Calculated properties

| compound | symmetry | system | functional | result |
|---|---|---|---|---|
| 1T-HfSe2 | P-3m1 | sheet, 4 layers | PBE+D3(BJ) | electron affinity 5.08 eV |
| InGa4AlSb6 | P3m1 | Hg substituting for Ga (site 2 of 4), 1 in 12 | r²SCAN+rVV10 | calculated ε(lowest unoccupied) − ε(highest occupied) 0.000 eV |